BaPbTaNbO6 (#216) / LDA (VWN) / density of states within about 0.2 eV of the Fermi level: 0.324 states/eV per atom
Ag8Cu (#12), +3% biaxial strain in the (100) plane / SG4 / density of states within about 0.2 eV of the Fermi level: 0.267 states/eV per atom
Cr2Mn3Al (P4/mmm) / MS2 / density of states within about 0.2 eV of the Fermi level: 0.419 states/eV per atom
HfSn2Se6 (#148), +2% biaxial strain in the (0001) plane, other dimensions held / rev-vdW-DF2 / density of states within about 0.2 eV of the Fermi level: 0.271 states/eV per atom / energy relative to the unstrained cell: 7.016 meV/atom / mean in-plane stress, positive in tension: 2.071 GPa
ScP (P-6m2) / DFT-r2SCAN / density of states within about 0.2 eV of the Fermi level: 0.102 states/eV per atom / energy relative to the NiAs type structure: 231.3 meV/atom
Pu4As3P (Pm-3m), +1.5% biaxial strain in the (001) plane, other dimensions held / AM05 / density of states within about 0.2 eV of the Fermi level: 3.961 states/eV per atom / spin polarisation near the Fermi level: 97.85 % / largest spin moment on one atom: 4.922 μB
EuZnIn (#44), -0.8% biaxial strain in the (001) plane / DFT-HSE06 / density of states within about 0.2 eV of the Fermi level: 0.293 states/eV per atom / spin polarisation near the Fermi level: 28.42 % / largest spin moment on one atom: 7.037 μB / energy relative to the unstrained cell: 0.884 meV/atom / mean in-plane stress, positive in tension: -0.700 GPa
Cr2Rh3Cu (#123) / rMGGAC / density of states within about 0.2 eV of the Fermi level: 0.937 states/eV per atom